DFT results

Crystal & Space group & Theory & Result \\
\hline
LiNiFeF$_{6}$ & P4$_{2}$nm & r2SCAN+U & spin polarisation of a current along its best direction 0.0 %; largest altermagnetic splitting 0.00 eV; mean altermagnetic splitting 0.000 eV; lead of the best altermagnetic order over the best other -0.8 meV per magnetic atom \\
CuCrO(PO4) & C2/c & r²SCAN & spin polarisation of a current along its best direction 0.0 %; largest altermagnetic splitting 0.00 eV; mean altermagnetic splitting 0.000 eV; lead of the best altermagnetic order over the best other -4.5 meV per magnetic atom \\
BaLaCrTiO$_{6}$ & F$\bar{4}$3m & r2SCAN+U & spin polarisation of a current along its best direction 0.0 %; largest altermagnetic splitting 0.00 eV; mean altermagnetic splitting 0.000 eV \\
AgMgO$_{2}$ & P4$_{2}$/mmc & r²SCAN & spin polarisation of a current along its best direction 0.0 %; largest altermagnetic splitting 0.00 eV; mean altermagnetic splitting 0.000 eV; lead of the best altermagnetic order over the best other -17.0 meV per magnetic atom \\
RuCrLa$_{2}$O$_{6}$ & P2$_{1}$/c & r²SCAN & spin polarisation of a current along its best direction 0.0 %; largest altermagnetic splitting 0.00 eV; mean altermagnetic splitting 0.000 eV; lead of the best altermagnetic order over the best other -9.2 meV per magnetic atom \\
NiMnO(PO$_{4}$) & C2/c & r2SCAN+U & spin polarisation of a current along its best direction 0.0 %; largest altermagnetic splitting 0.00 eV; mean altermagnetic splitting 0.000 eV; lead of the best altermagnetic order over the best other -15.1 meV per magnetic atom \\
Na$_{2}$FeTiO$_{4}$ & P2/m & r²SCAN & spin polarisation of a current along its best direction 7 %; largest altermagnetic splitting 0.13 eV; mean altermagnetic splitting 0.046 eV; lead of the best altermagnetic order over the best other 0.0 meV per magnetic atom \\
Cs2MnBr2Cl4 & I4/mmm & r2SCAN+U+rVV10 & spin polarisation of a current along its best direction 0.0 %; largest altermagnetic splitting 0.00 eV; mean altermagnetic splitting 0.000 eV \\
Cu2ZnO3 & I-4m2 & r²SCAN & spin polarisation of a current along its best direction 0.0 %; largest altermagnetic splitting 0.00 eV; mean altermagnetic splitting 0.000 eV; lead of the best altermagnetic order over the best other -8.6 meV per magnetic atom \\
Li$_{2}$CuO$_{2}$ & Immm & r²SCAN & spin polarisation of a current along its best direction 0.0 %; largest altermagnetic splitting 0.00 eV; mean altermagnetic splitting 0.000 eV \\
AgO$_{2}$ & R$\bar{3}$m & r²SCAN & spin polarisation of a current along its best direction 0.0 %; largest altermagnetic splitting 0.00 eV; mean altermagnetic splitting 0.000 eV \\
K2IrBr6 & P4/mnc & r²SCAN & spin polarisation of a current along its best direction 0.0 %; largest altermagnetic splitting 0.00 eV; mean altermagnetic splitting 0.000 eV; lead of the best altermagnetic order over the best other -23.1 meV per magnetic atom \\